With ωB97X-D3(BJ), we obtain for an intermediate in the gas-phase ligand-exchange reaction InF3 + Al(CH3)2Cl → InClF2 + Al(CH3)2F (S = 0, new bonds formed and old bonds not yet broken) a scissile In–F bond distance of 2.12 Å, an In-F Mayer bond order (bond broken by the reaction) of 0.33, a scissile Al–Cl bond distance of 2.40 Å, an Al-Cl Mayer bond order (bond broken by the reaction) of 0.53, a d(In–Cl) for the bond formed by the reaction of 2.40 Å and an indium-chlorine bond order from Mayer analysis for the bond that the reaction forms of 0.61. With ωB97X-D3(BJ), we obtain for gaseous InFBr⁻ (singlet, anion of: bromofluoroindium) an interatomic distance d(In-F) of 2.065 Å, an interatomic distance d(In-Br) of 2.713 Å and a Br–In–F angle of 97 °. Calculations on gaseous InF2(NH2)⁺ (doublet, cation of: amidodifluoroindium) with ωB97X-D3(BJ) yield an In–F distance (center to ligand) of 1.879 Å, an interatomic distance d(In-N) of 2.228 Å, a ∠F–In–F of 155 °, a F-In-N bond angle (min.) of 102 ° and a largest fluorine–indium–nitrogen bond angle of 103 °. With ωB97X-D3(BJ), we obtain for the homogeneous gas reaction in which InF$_3$ and Al(CH$_3$)$_3$ swap ligands to yield In(CH$_3$)F$_2$ and Al(CH$_3$)$_2$F an In–F interatomic distance for the bond that reacts in the first reactant of 1.92 Å, a Mayer bond order of the reacting In-F bond in the first reactant of 0.91, a Hirshfeld charge of In in the first reactant of 0.99 e, a length of the reacting Al–C bond in the second reactant of 1.96 Å, a Mayer bond order (MBO) of the reactive Al–C bond in the second reactant of 1.05 and a Hirshfeld charge at the Al center of the second reactant of 0.59 e. Calculations on the reactant complex of the gas-phase abstraction InF3 + CH3 → InF2 + CH3F (doublet) with ωB97X-D3(BJ) yield a scissile In–F bond distance of 1.94 Å, an In-F Mayer bond order (bond broken by the reaction) of 0.86, a d(C–F) for the bond formed by the reaction of 3.31 Å and a carbon-fluorine bond order from Mayer analysis for the bond that the reaction forms of 0.00. With ωB97X-D3(BJ), we obtain for gaseous InFBr2⁻ (doublet, anion of: dibromofluoroindium) an interatomic distance d(In-F) of 2.014 Å, an In–Br distance (center to ligand) of 2.575 Å, a ∠Br–In–Br of 109 ° and a Br–In–F angle of 106 °. Calculations on gaseous InF3(NCMe) (name: (acetonitrile)trifluoroindium) with ωB97X-D3(BJ) yield an In–F distance (center to ligand) of 1.945 Å, an interatomic distance d(In-N) of 2.261 Å, a ∠F–In–F of 118 ° and a F–In–N angle of 99 °. With ωB97X-D3(BJ), we obtain for the pre-reaction complex for the gas-phase abstraction reaction InF$_3$ + SiCl$_3$ → InF$_2$ + SiCl$_3$F (S = 1/2) a scissile In–F bond distance of 1.94 Å, an In-F Mayer bond order (bond broken by the reaction) of 0.82, a d(Si–F) for the bond formed by the reaction of 3.36 Å and a silicon-fluorine bond order from Mayer analysis for the bond that the reaction forms of 0.00. With ωB97X-D3(BJ), we obtain for gaseous InFCl2⁻ (doublet, anion of: dichlorofluoroindium) an interatomic distance d(In-F) of 2.014 Å, an In–Cl distance (center to ligand) of 2.434 Å, a ∠Cl–In–Cl of 108 ° and a Cl–In–F angle of 106 °. Calculations on gaseous InF3(py)⁻ (doublet, anion of: trifluoro(pyridine)indium) with ωB97X-D3(BJ) yield an In–F distance (center to ligand) of 1.985 Å, an interatomic distance d(In-N) of 2.090 Å, a smallest ∠(F–In–F) of 107 °, a largest ∠F–In–F of 112 °, a F-In-N bond angle (min.) of 106 ° and a largest fluorine–indium–nitrogen bond angle of 113 °. Calculations on gas-phase ligand exchange between InF3 and Al(CH3)2Cl to form InClF2 and Al(CH3)2F with ωB97X-D3(BJ) yield an In–F interatomic distance for the bond that reacts in the first reactant of 1.92 Å, a Mayer bond order of the reacting In-F bond in the first reactant of 0.91, a Hirshfeld charge of In in the first reactant of 0.99 e, a length of the reacting Al–Cl bond in the second reactant of 2.11 Å, a Mayer bond order (MBO) of the reactive Al–Cl bond in the second reactant of 1.14 and a Hirshfeld charge at the Al center of the second reactant of 0.58 e. Calculations on gaseous InF2Cl⁻ (doublet, anion of: chlorodifluoroindium) with ωB97X-D3(BJ) yield an In–F distance (center to ligand) of 2.019 Å, an interatomic distance d(In-Cl) of 2.442 Å, a Cl–In–F angle of 107 ° and a ∠F–In–F of 105 °. Calculations on gaseous InF(OH)2 (name: fluorodihydroxoindium) with ωB97X-D3(BJ) yield an interatomic distance d(In-F) of 1.955 Å, an In–O distance (center to ligand) of 1.955 Å, a F–In–O angle of 116 ° and a ∠O–In–O of 128 °. Calculations on gaseous InFCl (name: chlorofluoroindium) with ωB97X-D3(BJ) yield an interatomic distance d(In-F) of 1.958 Å, an interatomic distance d(In-Cl) of 2.336 Å and a Cl–In–F angle of 117 °. Calculations on the transition state of the gas-phase ligand exchange InF3 + BH3 → InHF2 + BH2F (singlet path, step 2 of 2) with ωB97X-D3(BJ) yield a scissile In–F bond distance of 2.35 Å, an In-F Mayer bond order (bond broken by the reaction) of 0.17, a scissile B–H bond distance of 1.71 Å, a B-H Mayer bond order (bond broken by the reaction) of 0.30, a d(In–H) for the bond formed by the reaction of 1.75 Å and an indium-hydrogen bond order from Mayer analysis for the bond that the reaction forms of 0.66. With ωB97X-D3(BJ), we obtain for an intermediate of the gas-phase ligand exchange InF3 + BH3 → InHF2 + BH2F (singlet, with both the old and the new bonds) a scissile In–F bond distance of 2.19 Å, an In-F Mayer bond order (bond broken by the reaction) of 0.28, a scissile B–H bond distance of 1.44 Å, a B-H Mayer bond order (bond broken by the reaction) of 0.47, a d(In–H) for the bond formed by the reaction of 1.81 Å and an indium-hydrogen bond order from Mayer analysis for the bond that the reaction forms of 0.49. Calculations on gaseous InF3(PH3) with PBE0-D3(BJ) yield a coordination bond length In-F, central atom to ligand of 1.946 Å, a coordination bond length In-P, central atom to ligand of 2.682 Å, a partial charge on the central In from IAO population analysis of 1.51 e and a Bader partial charge on the In centre of 1.97 e. Calculations on gaseous InFI2 (name: fluorodiiodoindium) with ωB97X-D3(BJ) yield an interatomic distance d(In-F) of 1.938 Å, an In–I distance (center to ligand) of 2.580 Å, a F–In–I angle of 116 ° and a ∠I–In–I of 128 °. With ωB97X-D3(BJ), we obtain for gaseous InF3(PMe3) (name: trifluoro(trimethylphosphine)indium) an In–F distance (center to ligand) of 1.965 Å, an interatomic distance d(In-P) of 2.538 Å, a ∠F–In–F of 116 °, a F-In-P bond angle (min.) of 101 ° and a largest fluorine–indium–phosphorus bond angle of 103 °.